GGA-PBEsol predicts that CdAs2 (I4122) has a calculated direct gap E_g,dir of 0.816 eV.
DD-RSH-CAM predicts that monoclinic ordered Sc₀.₂₅In₀.₅Ga₀.₂₅N (C2/m, monoclinic) (+3% biaxial strain in the (010) plane, other dimensions held) has a calculated direct gap E_g,dir of 1.702 eV.
mBEEF predicts that In2Al5As4P3 (R3m) (+1% biaxial strain in the (0001) plane, other dimensions held) has a calculated direct gap E_g,dir of 1.643 eV.
DSH predicts that trigonal AlGa₂BP₄ (P3m1, trigonal) (+3% biaxial strain in the (10-10) plane) has a calculated direct gap E_g,dir of 1.286 eV.
HSE gives trigonal Ga₂InP₃ (P3m1, trigonal) (-1.6% biaxial strain in the (0001) plane) a calculated direct gap E_g,dir of 1.946 eV.
HSE predicts that trigonal Cd₅MgS₂Te₄ (P3m1, trigonal) (at 6 GPa) has a calculated direct gap E_g,dir of 1.133 eV.
LAK gives trigonal RuOsCaO₆ (P312, trigonal) (on the lattice of SrOsRuO6) (remark: doubtful: the gap is so narrow that the bands may be crossed or inverted) a calculated direct gap E_g,dir of 0.135 eV.
vdW-DF3-opt2 predicts that orthorhombic Cs₂H₂FI₃ (Fmm2, orthorhombic) has a calculated direct gap E_g,dir of 3.201 eV.